Relaxed structures from a DFT study of these cases:
- a 2-atom Ti cluster on bare CoSi2(111), ending in a Si-Co-Si trilayer
- a single Ti adatom on bare CoSi2(111), ending in a Si-Co-Si trilayer
- a 4-atom Ti cluster on bare CoSi2(111), ending in a Si-Co-Si trilayer
- a 5-atom Ti cluster on bare CoSi2(111), ending in a Si-Co-Si trilayer
- a 6-atom Ti cluster on bare CoSi2(111), ending in a Si-Co-Si trilayer

They can include metastable forms and reference structures, such as a clean host or a free molecule. Learned potentials proposed many of the starting structures, and made any amorphous part.

A slab (Co27Si54Ti6, net moment 6.9 μB), relaxed in r2SCAN+rVV10 with the first 27 atoms held:
87
Lattice="11.2586 0 0 -5.6293 9.7502 0 0 0 26.1" pbc="T T F"
Si 0 0 2
Si 3.753 0 2
Si 7.506 0 2
Si -1.876 3.25 2
Si 1.876 3.25 2
Si 5.629 3.25 2
Si -3.753 6.5 2
Si 0 6.5 2
Si 3.753 6.5 2
Co 0 2.167 2.766
Co 3.753 2.167 2.766
Co 7.506 2.167 2.766
Co -1.876 5.417 2.766
Co 1.876 5.417 2.766
Co 5.629 5.417 2.766
Co -3.753 8.667 2.766
Co 0 8.667 2.766
Co 3.753 8.667 2.766
Si 1.876 1.083 3.532
Si 5.629 1.083 3.532
Si 9.382 1.083 3.532
Si 0 4.333 3.532
Si 3.753 4.333 3.532
Si 7.506 4.333 3.532
Si -1.876 7.584 3.532
Si 1.876 7.584 3.532
Si 5.629 7.584 3.532
Si 0.017 2.172 5.023
Si 3.76 2.17 5.029
Si 7.489 2.179 5.03
Si -1.884 5.412 5.025
Si 1.874 5.405 5.033
Si 5.633 5.395 5.03
Si -3.738 8.677 5.023
Si -0.012 8.67 5.034
Si 3.752 8.665 5.036
Co 9.386 1.099 5.824
Co 5.645 7.578 5.825
Co 1.895 1.093 5.853
Co 5.617 1.079 5.852
Co -0.003 4.327 5.861
Co 3.743 4.324 5.852
Co 7.507 4.333 5.869
Co -1.882 7.583 5.861
Co 1.867 7.578 5.862
Si 0.007 0.004 6.53
Si 7.514 0.013 6.558
Si 3.769 6.5 6.558
Si 3.754 0.004 6.675
Si 1.882 3.247 6.675
Si 5.626 3.248 6.66
Si 9.369 3.253 6.662
Si -0.003 6.497 6.666
Si 7.503 6.486 6.662
Si 1.931 1.113 8.142
Si 5.608 1.088 8.138
Si 9.375 1.131 8.1
Si -0.012 4.338 8.076
Si 3.747 4.311 8.137
Si -1.877 7.569 8.076
Si 5.668 7.552 8.1
Si 7.505 4.332 8.151
Si 1.835 7.558 8.15
Co 0.017 0.009 8.772
Co 7.527 0.023 8.898
Co 3.784 6.505 8.898
Co -1.858 3.237 9.013
Co 5.625 3.246 8.966
Co 1.854 3.275 9.028
Co -3.754 6.522 9.014
Co -1.865 9.716 9.028
Co -0.055 6.467 9.055
Si 3.83 8.711 9.448
Si 0.01 2.023 9.633
Si 3.755 2.167 9.574
Si 7.495 2.182 9.584
Si 5.638 5.398 9.584
Si -3.872 8.746 9.634
Si 2.003 5.455 9.703
Si 0.097 8.755 9.703
Si -2.102 5.285 9.807
Ti 0.017 4.31 10.625
Ti -1.889 7.608 10.625
Ti 3.617 6.911 11.227
Ti 2.164 9.421 11.229
Ti 0.787 6.954 11.477
Ti 2.333 7.839 13.439

A slab (Co27Si54Ti6, net moment 3 μB), relaxed in RPBE with the first 27 atoms held:
87
Lattice="11.2586 0 0 -5.6293 9.7502 0 0 0 26.1" pbc="T T F"
Si 0 0 2
Si 3.753 0 2
Si 7.506 0 2
Si -1.876 3.25 2
Si 1.876 3.25 2
Si 5.629 3.25 2
Si -3.753 6.5 2
Si 0 6.5 2
Si 3.753 6.5 2
Co 0 2.167 2.766
Co 3.753 2.167 2.766
Co 7.506 2.167 2.766
Co -1.876 5.417 2.766
Co 1.876 5.417 2.766
Co 5.629 5.417 2.766
Co -3.753 8.667 2.766
Co 0 8.667 2.766
Co 3.753 8.667 2.766
Si 1.876 1.083 3.532
Si 5.629 1.083 3.532
Si 9.382 1.083 3.532
Si 0 4.333 3.532
Si 3.753 4.333 3.532
Si 7.506 4.333 3.532
Si -1.876 7.584 3.532
Si 1.876 7.584 3.532
Si 5.629 7.584 3.532
Si -3.746 8.66 5.042
Si 3.739 2.149 5.06
Si 0.005 2.154 5.063
Si 7.516 2.18 5.065
Si -1.894 5.434 5.059
Si 1.876 5.427 5.064
Si 5.646 5.429 5.061
Si -0.011 8.667 5.058
Si 3.758 8.671 5.062
Co 5.633 1.088 5.91
Co -0.013 4.334 5.884
Co 3.765 4.329 5.882
Co 7.508 4.341 5.944
Co -1.889 7.602 5.937
Co 1.872 7.598 5.927
Co 5.644 7.602 5.924
Co 1.867 1.043 5.953
Co 9.391 1.083 5.952
Si 1.876 3.247 6.639
Si -0.013 6.491 6.712
Si 3.755 6.486 6.716
Si 3.766 0.003 6.784
Si 7.5 0.009 6.78
Si -1.88 3.263 6.779
Si 5.637 3.263 6.754
Si -3.744 6.503 6.802
Si 5.622 9.744 6.818
Si 5.641 1.113 8.167
Si 9.385 1.09 8.223
Si -0.033 4.334 8.205
Si 3.792 4.327 8.2
Si 1.859 7.593 8.224
Si 5.646 7.573 8.201
Si 1.853 1.005 8.289
Si 7.51 4.359 8.273
Si -1.887 7.579 8.266
Co 1.862 3.231 8.921
Co 5.629 3.251 9.147
Co -0.009 6.467 9.113
Co 3.797 6.465 9.067
Co 3.83 0.011 9.176
Co 7.474 0.11 9.194
Co -1.851 3.257 9.164
Co 7.483 6.514 9.22
Co 5.562 9.684 9.297
Si 1.919 5.335 9.709
Si 0.121 2.23 9.835
Si 3.625 2.255 9.785
Si -1.889 5.422 9.786
Si 0.05 8.543 9.941
Si 3.485 8.509 9.908
Si -3.602 8.73 9.883
Si 7.528 2.473 10.048
Si 5.612 5.311 9.951
Ti 9.407 1.048 10.836
Ti 5.598 1.109 10.779
Ti 5.636 7.651 10.847
Ti 0.551 6.554 11.476
Ti 3.25 6.537 11.606
Ti 1.846 8.902 11.889

A slab (Co27Si54Ti6, net moment 5.2 μB), relaxed in RPBE with the first 27 atoms held:
87
Lattice="11.2586 0 0 -5.6293 9.7502 0 0 0 26.1" pbc="T T F"
Si 0 0 2
Si 3.753 0 2
Si 7.506 0 2
Si -1.876 3.25 2
Si 1.876 3.25 2
Si 5.629 3.25 2
Si -3.753 6.5 2
Si 0 6.5 2
Si 3.753 6.5 2
Co 0 2.167 2.766
Co 3.753 2.167 2.766
Co 7.506 2.167 2.766
Co -1.876 5.417 2.766
Co 1.876 5.417 2.766
Co 5.629 5.417 2.766
Co -3.753 8.667 2.766
Co 0 8.667 2.766
Co 3.753 8.667 2.766
Si 1.876 1.083 3.532
Si 5.629 1.083 3.532
Si 9.382 1.083 3.532
Si 0 4.333 3.532
Si 3.753 4.333 3.532
Si 7.506 4.333 3.532
Si -1.876 7.584 3.532
Si 1.876 7.584 3.532
Si 5.629 7.584 3.532
Si 0.015 2.17 5.058
Si 3.763 2.172 5.05
Si 7.486 2.176 5.059
Si -1.883 5.413 5.061
Si 1.875 5.408 5.064
Si 5.628 5.395 5.059
Si -3.742 8.678 5.058
Si -0.008 8.67 5.064
Si 3.745 8.662 5.074
Co 1.9 1.097 5.922
Co 5.617 1.08 5.92
Co 9.377 1.1 5.891
Co -0.003 4.327 5.94
Co 3.744 4.324 5.92
Co 7.506 4.333 5.94
Co -1.884 7.584 5.94
Co 1.863 7.576 5.939
Co 5.641 7.571 5.891
Si 0.004 0.002 6.633
Si 7.51 0.009 6.704
Si 3.762 6.499 6.703
Si 3.758 0.003 6.794
Si 5.624 3.247 6.771
Si 1.882 3.252 6.794
Si 9.37 3.252 6.776
Si -0.006 6.497 6.791
Si 7.502 6.488 6.776
Si 5.616 1.083 8.246
Si 9.374 1.126 8.21
Si -0.011 4.343 8.208
Si 3.746 4.322 8.246
Si -1.874 7.569 8.208
Si 5.662 7.555 8.21
Si 1.938 1.119 8.255
Si 7.511 4.337 8.267
Si 1.834 7.559 8.27
Co 0.019 0.011 8.914
Co 7.532 0.022 9.083
Co 5.627 3.248 9.122
Co 3.785 6.512 9.083
Co -1.859 3.237 9.173
Co 1.861 3.282 9.191
Co -3.756 6.522 9.172
Co -0.06 6.465 9.218
Co -1.856 9.721 9.191
Si 3.841 8.717 9.692
Si 0.016 2.013 9.836
Si 3.757 2.169 9.769
Si 7.49 2.184 9.786
Si 5.636 5.394 9.786
Si -3.878 8.757 9.836
Si 2.012 5.462 9.935
Si 0.107 8.762 9.935
Si -2.133 5.269 10.053
Ti 0.02 4.308 10.826
Ti -1.888 7.613 10.826
Ti 3.628 6.906 11.504
Ti 2.165 9.439 11.504
Ti 0.823 6.975 11.707
Ti 2.297 7.826 13.712
